Simulation summary

Within DFT (LDA), Pt2Si2Zr in P4/nmm is found to have a DOS within ~0.4 eV of EF of 0.442 states/eV per atom. Cu4Pb5Sn3 in P-43m was studied in hybrid DFT (HSE06) (remark: doubtful), where its DOS within ~0.4 eV of EF equals 0.531 states/eV per atom. AsSb3Te3 in C2/m was studied in DFT (r2SCAN), where its DOS within ~0.4 eV of EF equals 0.156 states/eV per atom. Mn_Ti (site 1 of 2) in CrN7Ti4Zr2 in I4/mmm (doped with 25% manganese) was studied in r2SCAN+rVV10 (remark: not the ground state), where its DOS within ~0.4 eV of EF equals 0.347 states/eV per atom, its spin polarisation of the electronic states near the Fermi level equals 3.33 %, its net μ_spin per cell equals 6.899 Bohr magnetons and its largest atomic spin magnetic moment equals 3.832 Bohr magnetons. Within DFT (LDA), Co2Si3V in R3m is found to have a DOS within ~0.4 eV of EF of 0.492 states/eV per atom. Within DFT (r2SCAN), Ge substituting for Mo (site 1 of 2) in delta-MoN in P63mc (1 in 16) is found to have a DOS within ~0.4 eV of EF of 0.434 states/eV per atom. Within DFT (r2SCAN), C4HfTa4V in P2/m is found to have a DOS within ~0.4 eV of EF of 0.319 states/eV per atom. Ca2Si3Zn6 in P31m was studied in DFT (r2SCAN), where its DOS within ~0.4 eV of EF equals 0.210 states/eV per atom. Within hybrid DFT (HSE06), Ni3Pt2Y in P6/mmm (remark: doubtful: the run may have ended in a false, metastable or unconverged electronic or spin state) is found to have a DOS within ~0.4 eV of EF of 0.294 states/eV per atom, a spin polarisation of the electronic states near the Fermi level of -15.18 % and a largest atomic spin magnetic moment of 1.038 Bohr magnetons. C_i^0 in C6CrTa5 in P-1 (calculated in a cell of 36 atoms) was studied in DFT (r2SCAN), where its DOS within ~0.4 eV of EF equals 0.282 states/eV per atom, its spin polarisation of the electronic states near the Fermi level equals 4.48 %, its net μ_spin per cell equals 6.837 Bohr magnetons and its largest atomic spin magnetic moment equals 2.395 Bohr magnetons. Within hybrid DFT (HSE06), V_Ba^0 (14-fold site) in AuBa3 in Cmcm (calculated in a cell of 24 atoms) is found to have a DOS within ~0.4 eV of EF of 1.024 states/eV per atom. Within MS1, W substituting for Sc in Sc2C in P-3m1 (1 in 18) is found to have a DOS within ~0.4 eV of EF of 0.778 states/eV per atom.